The (110) surface plane of tetragonal Fe4RuZr5 [P4/mmm, No. 123] (8.9 Å film) was studied in DFT (PBEsol), where its work function Φ equals 4.2 eV.